First-principles data

We ran r²SCAN+rVV10 on Hg2ReO5(OH) (Cm) and found that its occupation n_5d per Hg atom is 9.8, its mean energy of the filled mercury 5d states measured from the valence band edge is -4.81 eV, its occupation n_5d per Re atom is 3.9, its mean energy of the filled rhenium 5d states measured from the valence band edge is -4.45 eV, its occupation n_2p per O atom is 4.8 and its mean energy of the filled oxygen 2p states measured from the valence band edge is -2.40 eV.
When La₃O₁₀Re₂ (C2/m, #12) is calculated with r²SCAN shifted to the HSE06 gap, the calculated onset energy in excess of the band gap E_g is 0.16 eV, the direct absorption edge (α = 10 μm⁻¹) is 1.42 eV and the ideal solar cell efficiency for a 0.5 μm thick absorber with direct absorption only is 23.6 %.
We ran r²SCAN on Ni₂SbSnTi₂ (I4̄2d, #122) and found that its elastic tensor component C11 is 240 GPa, its elastic tensor component C12 is 87.9 GPa, its elastic tensor component C13 is 87.7 GPa, its elastic tensor component C33 is 239 GPa, its elastic tensor component C44 is 72.7 GPa and its elastic tensor component C66 is 73.0 GPa.
When CaIn₄Pt (Cmcm, #63) is calculated with r²SCAN, the elastic tensor component C11 is 109 GPa, the elastic tensor component C12 is 33.5 GPa, the elastic tensor component C13 is 61.2 GPa, the elastic tensor component C22 is 130 GPa, the elastic tensor component C23 is 44.6 GPa and the elastic tensor component C33 is 84.8 GPa.
When ordered CoSe₀.₅S₁.₅ (P3̄m1, #164) is calculated with r²SCAN+rVV10, the volume-normalized absorption cross section of a small nanosphere in water (400–700 nm) is 17 μm²/μm³ and the volume-normalized absorption cross section of a small nanosphere in water (700–1350 nm) is 7.4 μm²/μm³.
We ran r²SCAN on Ti3Sn (I4/mmm) and found that its formation energy per atom is -0.32 eV/atom.
When AgHf₂N (Cmcm, #63) is calculated with r²SCAN, the bulk modulus B is 160 GPa.
When C₁₆H₁₂N₂O₅Pb (C2/c, #15) is calculated with r²SCAN+rVV10 shifted to the HSE06 gap, the direct absorption edge (α = 1 μm⁻¹) is 3.64 eV, the calculated onset energy in excess of the band gap E_g is 0.44 eV, the direct absorption edge (α = 10 μm⁻¹) is 4.18 eV, the direct absorption coefficient at 589 nm is 0.00 per μm and the ideal solar cell efficiency for a 0.5 μm thick absorber with direct absorption only is 0.8 %.
When HfNi2B4 (Immm) is calculated with r²SCAN, the N_5d(E_F) of Hf in states/(eV·Hf atom) is 0.33, the N_3d(E_F) of Ni in states/(eV·Ni atom) is 0.77 and the N_2p(E_F) of B in states/(eV·B atom) is 0.20.
We ran r²SCAN on N₄NiSrZr₂ (Cmcm, #63) and found that its V_zz at the Sr nucleus is -4.74 ×10²¹ V/m², its asymmetry parameter of the electric field gradient at Sr is 0.25, its Sr NQCC (absolute value) is 34.9 MHz, its highest nuclear quadrupole resonance frequency of strontium is 5.79 MHz, its V_zz at the Ni nucleus is -4.34 ×10²¹ V/m² and its asymmetry parameter of the electric field gradient at Ni is 0.10.
When the 197Au Mössbauer spectrum of Ta6PdAu (Pm-3) is calculated with r²SCAN, the ΔE_Q(Au) is 0.00 mm/s.
We ran r²SCAN on Ta2Nb5 (I4/mmm) and found that its calculated band gap is 0.00 eV.
When Ga₂In₂Mg₃ (C2/m, #12) is calculated with r²SCAN, the lightness (L*) is 93, the a* value is 0.00, the b* is -1 and the C*_ab is 1.
We ran r²SCAN+U on F₇K₂Mn₂Rb (I4/mmm, #139) and found that its Néel transition temperature is 51 K, its mean-field ordering temperature is 97 K, its Curie-Weiss temperature θ_CW is -103 K, its bandwidth of the spin-wave dispersion is 9.9 meV and its maximum magnon propagation speed is 4.1 km/s.
We ran r²SCAN+U on NaHf2VF11 (C2/m) and found that its V_zz at the Na nucleus is 1.75 ×10²¹ V/m², its asymmetry parameter of the electric field gradient at Na is 0.30, its Na NQCC (absolute value) is 4.40 MHz, its highest nuclear quadrupole resonance frequency of sodium is 2.23 MHz, its V_zz at the Hf nucleus is 16.6 ×10²¹ V/m² and its asymmetry parameter of the electric field gradient at Hf is 0.84.
We ran r²SCAN+rVV10 on Ba₃Se₂Te (P3̄m1, #164) and found that its density-of-states mass of conduction electrons is 1.0 m₀, its conduction band effective density of states N_c at 300 K is 2.5e+19 per cm³, its splitting between the lowest and second-lowest conduction bands is 1.31 eV, its m_h* is 0.98 m₀, its hole density-of-states effective mass is 1.6 m₀ and its N_v at 300 K is 5.1e+19 per cm³.
When Ca₃NiZn (C2/m, #12) is calculated with r²SCAN, the unscreened free-electron (Drude) plasma energy is 3.40 eV, the smallest principal value of unscreened ħω_p is 2.30 eV, the lowest volume plasmon energy E_p is 10.31 eV, the LSPR quality factor −ε′/ε″ (λ = 633 nm) is 0.79, the solar-weighted absorptance of an optically thick sample is 34 % and the T_lum (film thickness 10 nm) is 41 %.
We ran r²SCAN on CuRh₂Zn (C2/m, #12) and found that its ρλ along the worst axis is 11.5 ×10⁻¹⁶ Ω m².
When Al₃Au₄Mg (I4/mmm, #139) is calculated with r²SCAN, the elastic tensor component C11 is 174 GPa, the elastic tensor component C12 is 86.2 GPa, the elastic tensor component C13 is 118 GPa, the elastic tensor component C33 is 135 GPa, the elastic tensor component C44 is 34.5 GPa and the elastic tensor component C66 is 6.8 GPa.
When NiPdY₂ (Pmn2₁, #31) is calculated with r²SCAN, the formation energy per atom is -0.63 eV/atom.
When AgS₄Sr₂Y (P2/m, #10) is calculated with HSE06, the calculated minimum vertical gap between the valence and conduction bands is 2.43 eV and the calculated electronic band gap E_g with SOC included is 1.89 eV.
When CoHfZn₃ (P2₁/m, #11) is calculated with r²SCAN, the average net Bader charge per Hf atom is 1.47 e, the average net Bader charge per Co atom is -1.02 e and the average net Bader charge per Zn atom is -0.15 e.
We ran r²SCAN on Rb2GdInO4 (P-3m1) and found that its mean Rb Bader volume is 22.3 Å3, its mean Gd Bader volume is 14.6 Å3, its mean In Bader volume is 13.2 Å3 and its mean O Bader volume is 15.1 Å3.
We ran r²SCAN on CsCu₃Se₅Tm₂ (Cmcm, #63) and found that its formation energy per atom is -1.31 eV/atom.